{"formula": "Li5Mg3", "sg": "Cmmm", "xc": "revPBE", "remark": "doubtful: it includes the strain energy of another functional's geometry", "mixing enthalpy (reference states: Mg and Li, both in space group P63/mmc) [meV per atom]": -40.27}
{"formula": "LiMg7", "sg": "P-6m2", "xc": "MEAM (force field)", "mixing enthalpy (reference states: Mg and Li, both in space group P63/mmc) [meV per atom]": -10.23}